the aqueous reaction H2O2 + SiH(GeH3)2(SiH3) → H2O + SiH(GeH3)(SiH3)(OGeH3), undissociated molecules at 1 mol/L in pure water, no explicit solvent by ωB97M-V/SMD//B3LYP-D4 (remark: checked against only a few measurements) → Gibbs energy of reaction at 25 °C -406.2 kJ/mol, electronic energy of reaction -419.7 kJ/mol
the aqueous reaction H2O + Zr(OH)3(OZrF(OH)2) → ZrF(OH)3 + Zr(OH)4, undissociated molecules at 1 mol/L in pure water, no explicit solvent by ωB97M-V/C-PCM//B3LYP-D4 (remark: checked against only a few measurements) → Gibbs energy of reaction at 25 °C 0.3 kJ/mol